Simulation summary

PrCoGa$_{2}$ (Cmmm, No. 65) was studied in r²SCAN, where its volume per atom equals 19.4 A^3/atom. Cu3AlP2 (P42/mcm) was studied in r2SCAN+rVV10, where its calculated band gap equals 0.26 eV. Within HSE06, RbTlBiF$_{6}$ (P2$_{1}$/c, No. 14) is found to have a calculated band gap of 2.39 eV. CuIn2Ge2N5 (P21) was studied in r²SCAN, where its theoretical density equals 6.63 g/cm^3, its decomposition energy ΔE$_{d}$ (compound minus competing phases) equals 57 meV per atom, its cohesive energy E$_{c}$ equals 4.10 eV per atom and its electronic DOS g(E$_{F}$) equals 0.01 per eV per atom. Within r2SCAN+rVV10, a Sc$_{4}$MnCo$_{6}$Si(10$\bar{1}$0) slab (P$\bar{3}$m1, No. 164) is found to have a surface energy of 2.20 J m-2. Within r2SCAN+rVV10, Hg$_{2}$Zn$_{3}$Te$_{5}$ (C2, No. 5) is found to have a theoretical density of 6.72 g/cm^3, a decomposition energy ΔE$_{d}$ (compound minus competing phases) of 4 meV per atom and a cohesive energy E$_{c}$ of 2.29 eV per atom. MnCuGa (Imma, No. 74) was studied in r²SCAN, where its compression modulus equals 112 GPa. Nb$_{3}$GaGe (Pmc2$_{1}$, No. 26) was studied in r²SCAN, where its magnetic moment per atom equals 0.00 μB per atom. Within HSE06, NiTeO$_{4}$ (P2$_{1}$/c, No. 14) is found to have an E$_{form}$ of -1.14 eV per atom. Within r²SCAN, Co$_{2}$PtB (Cmcm, No. 63) is found to have a volume per atom of 10.5 A^3/atom. Within r2SCAN+rVV10, HfSbSiSe$_{6}$ (P$\bar{3}$1m, No. 162) is found to have a magnetic moment per atom of 0.00 μB per atom. Within r²SCAN, Mn$_{3}$CH (C2, No. 5) is found to have an E$_{form}$ of -0.04 eV per atom.